Compound	Space group	Case	Theory	Remark	Result	experiment
Ca<sub>4</sub>PdAu<sub>2</sub>Ag	R-3m	(11-20)-oriented surface, slab thickness = 10.1 Å	DFT (PBEsol)	-	WF 2.82 eV	-
PtNi<sub>2</sub>Cu<sub>3</sub>Al<sub>6</sub>	P4mm	-	HSE06 hybrid DFT	-	mean density of states in a window of roughly ±0.4 eV centred on E<sub>F</sub> 0.193 states/eV per atom	-
MgNi2In	P63/mmc	(10-10) surface, 7.4 Å film	DFT (PBEsol)	doubtful	mean density of states in a window of roughly ±0.2 eV centred on E<sub>F</sub> 0.698 states/eV per atom	-
Fr<sub>5</sub>RbH<sub>2</sub>Cl<sub>4</sub>	Cm	near configuration	HSE06 hybrid DFT	-	shortest Rb···Rb pair distance d<sub>min</sub> 4.572 Å	-
ScZrZn<sub>2</sub>	Fm-3m	(110)-oriented surface, slab thickness = 11.6 Å	HSE06 hybrid DFT	-	WF 4.02 eV	-
SrMoF<sub>6</sub>	C2	-	DFT-LDA	-	magnetic moment 0.25 Bohr magnetons per atom	-
FeCo3Ge	Cmcm	(001) surface, 7.9 Å film	DFT (PBEsol)	-	mean nearest-neighbour (NN) spacing 2.362 Å; vertical distance between the film's topmost and bottommost nuclei 6.293 Å; shortest interatomic distance 2.325 Å	-
cubic double perovskite strontium aluminum niobate	-	Al-site Be (Be<sub>Al</sub>), sublattice concentration 1/4	DD-RSH-CAM	doubtful	total magnetic moment per cell 1 μB	-
CrFe3Sb4	P-3m1	(10-10) surface, 10.2 Å film	HSE06 hybrid DFT	doubtful	WF 4.62 eV	-
K<sub>2</sub>CdO<sub>2</sub>	Pbcn	(010)-oriented surface, slab thickness = 6.1 Å	HSE06 hybrid DFT	-	specific surface energy 0.64 J/m^2	-
B20 NiSi	P213	Cd substituting for Ni, 1 in 16	r2SCAN meta-GGA	doubtful: the average over energy may be far from the value at the Fermi level itself, and can even change the other way	mean density of states in a window of roughly ±0.4 eV centred on E<sub>F</sub> 0.396 states/eV per atom	-
MoVS<sub>2</sub>Se<sub>2</sub>	P-6m2	Mo-site Bi (Bi<sub>Mo</sub>), sublattice concentration 1/4	HSE06+D3(BJ)	-	total magnetic moment per cell 8.329 μB; largest single-site spin moment (m<sub>max</sub>) 1.428 μB	-
CdBiAsO<sub>5</sub>	P-1	-	r2SCAN meta-GGA	-	onset of the high-absorption region (α ≥ 10/μm) 4.308 eV; 589 nm reflectivity 12.68 %; index of refraction n for 589 nm light 2.106; k at 589 nm 0.000; index of refraction n for 193 nm light 2.044; k at 193 nm 1.144	-
Sr<sub>5</sub>TeSe<sub>4</sub>	I4/mmm	-	MACE-MPA-0 (machine-learned potential)	-	mean atomic volume 32.6 A^3/atom	-
Al3GaAs3Sb	Cm	-	r2SCAN meta-GGA	-	ΔE<sub>f</sub> -0.47 eV atom⁻¹	-
SrCo<sub>4</sub>RhP<sub>2</sub>	Immm	-	r2SCAN meta-GGA	-	calculated density 7.363 g/cm^3; mean nearest-neighbour (NN) spacing 2.320 Å; cell length a 3.585 Å; b lattice parameter 6.393 Å; length of lattice vector c 9.607 Å; mean nearest-neighbour (NN) separation for rhodium 2.289 Å	-
Zr<sub>2</sub>SiGeO<sub>8</sub>	I-4m2	-	DFT-LDA	-	calculated band gap 4.77 eV	-
SnSb<sub>3</sub>	R-3m	(0001)-oriented surface, slab thickness = 11.0 Å	HISS+SOC	-	calculated band gap 0.00 eV	-
Zr<sub>4</sub>VC<sub>2</sub>N<sub>3</sub>	Imm2	neutral missing Zr atom (Va<sub>Zr</sub>) (site 4 of 4), simulation box of 30 atoms	r2SCAN meta-GGA	-	mean density of states in a window of roughly ±0.4 eV centred on E<sub>F</sub> 0.313 states/eV per atom	-
MoSn5	I4/mcm	-	HSE06 hybrid DFT	doubtful: it includes the strain energy of another functional's geometry	ΔE<sub>f</sub> 0.06 eV atom⁻¹	-
CrGeO<sub>4</sub>	I4<sub>1</sub>md	(110)-oriented surface, slab thickness = 4.4 Å	DFT (PBEsol)	-	largest single-site spin moment (m<sub>max</sub>) 1.571 μB	-
Sr<sub>2</sub>Au<sub>3</sub>Ag	Cm	-	r2SCAN+SOC	-	mean density of states in a window of roughly ±0.4 eV centred on E<sub>F</sub> 0.323 states/eV per atom	-
chalcostibite CuSbS2	Pnma	In substituting for Cu, 1 in 8	r2SCAN meta-GGA	-	calculated widest band gap in the vicinity of the Fermi level 0.485 eV; calculated HOMO-LUMO gap 0.000 eV	CuSbS2 (Pnma): band gap 1.5 eV (direct, p-type)
Pd<sub>3</sub>AgCu<sub>2</sub>	P4/mmm	neutral missing Pd atom (v<sub>Pd</sub>) (8-fold site), supercell size: 24 atoms, reference: pure elements	PET-OMAD-S (machine-learned potential)	-	defect formation enthalpy ΔH<sub>f</sub> 1.32 eV	-
α-nickel(II) molybdate	C2/m	Mo-site Mg (Mg<sub>Mo</sub>) (site 1 of 2), sublattice concentration 1/4	PBE0-1/3	-	calculated widest band gap in the vicinity of the Fermi level 1.836 eV; calculated HOMO-LUMO gap 1.836 eV; total magnetic moment per cell 6 μB; largest single-site spin moment (m<sub>max</sub>) 1.735 μB	undoped NiMoO4 (C2/m): optical gap 2.81 eV (powder, UV-Vis diffuse reflectance)
MnCr2Se4	P-1	neutral Cr vacancy, 28-atom cell	HSE06 hybrid DFT	-	calculated widest band gap in the vicinity of the Fermi level 0.554 eV; calculated HOMO-LUMO gap 0.000 eV; total magnetic moment per cell 2 μB; largest single-site spin moment (m<sub>max</sub>) 4.256 μB	-
Sc2InAlC	P4/mmm	-	DFT (PBEsol)	-	ΔE<sub>f</sub> -0.54 eV atom⁻¹	-
Ti<sub>8</sub>ZnSb<sub>2</sub>	C2/m	-	r2SCAN meta-GGA	-	cell length a 14.94 Å; b lattice parameter 4.016 Å; length of lattice vector c 6.940 Å; calculated density 5.924 g/cm^3; mean nearest-neighbour (NN) spacing 2.773 Å; β angle of the conventional unit cell 111.4 degrees	-
BeZn<sub>2</sub>S<sub>3</sub>	Imm2	(010)-oriented surface, slab thickness = 11.0 Å	r2SCAN+D3(BJ)-ATM	-	specific surface energy 0.72 J/m^2	-
InAl4As2Sb3	Cm	-	r2SCAN meta-GGA	-	ΔE<sub>f</sub> -0.36 eV atom⁻¹	-
CsRb<sub>2</sub>Au<sub>3</sub>Sb<sub>2</sub>	R-3m	-	DFT (PBEsol)	-	electron effective mass 0.26 m_e	-
HfTi<sub>2</sub>VN<sub>4</sub>	P4mm	Ti-site Sn (Sn<sub>Ti</sub>) (site 1 of 2), sublattice concentration 1/8	r2SCAN meta-GGA	doubtful: the cells may be in different spin or electronic states, so their differences needn't come from the stated change	mean density of states in a window of roughly ±0.4 eV centred on E<sub>F</sub> 0.417 states/eV per atom	-